{"compound": "bare Pt(111) slab", "system": "one impact of a neutral 14.3 eV Xe atom, approach at 45° from perpendicular, extrapolated incoming path passing two first-layer Pt atoms at 1.40 and 1.12 Å, target temperature 0 K, depth increasing inward from the highest host atom", "method": "r2SCAN molecular dynamics", "remark": "one trajectory, not a mean", "shortest projectile–atom distance in the 89.9 fs snapshot [Å]": 2.12, "shortest projectile–atom distance in the 93.6 fs snapshot [Å]": 2.09, "shortest projectile–atom distance in the 130.5 fs snapshot [Å]": 2.26, "shortest projectile–atom distance in the 171.8 fs snapshot [Å]": 3.06, "shortest projectile–atom distance in the 232.2 fs snapshot [Å]": 4.13, "shortest projectile–atom distance in the 272.6 fs snapshot [Å]": 4.82}
{"compound": "bare Si(100), with buckled dimers (p(2×2))", "system": "one impact of a neutral 50 eV Ar atom, incident at 55° from the normal, on a line that passes 0.80 Å from Si at the top and 1.31 Å from Si 1.4 Å below the top, slab at 0 K, depths below the host's highest atom, negative above it", "method": "r2SCAN molecular dynamics", "remark": "one trajectory, not a mean", "shortest projectile–atom distance in the 23.5 fs snapshot [Å]": 1.70, "shortest projectile–atom distance in the 30.1 fs snapshot [Å]": 2.52, "shortest projectile–atom distance in the 49 fs snapshot [Å]": 2.07, "shortest projectile–atom distance in the 68.2 fs snapshot [Å]": 2.78, "shortest projectile–atom distance in the 93.7 fs snapshot [Å]": 2.53, "shortest projectile–atom distance in the 112.8 fs snapshot [Å]": 3.83}
{"compound": "bare W(100) slab", "system": "one impact of a neutral 8 eV He atom, incidence ⊥ surface, top-layer W 0.70 Å off the incident axis, another W 1.64 Å off it at depth 1.5 Å, slab T = 0 K, depth from the top host atom (+ below, − above)", "method": "r2SCAN molecular dynamics", "remark": "one trajectory, not a mean", "shortest projectile–atom distance in the 0.7 fs snapshot [Å]": 3.49, "shortest projectile–atom distance in the 4 fs snapshot [Å]": 2.86, "shortest projectile–atom distance in the 7.3 fs snapshot [Å]": 2.23, "shortest projectile–atom distance in the 10.7 fs snapshot [Å]": 1.63, "shortest projectile–atom distance in the 13.8 fs snapshot [Å]": 1.29, "shortest projectile–atom distance in the 15.9 fs snapshot [Å]": 1.40}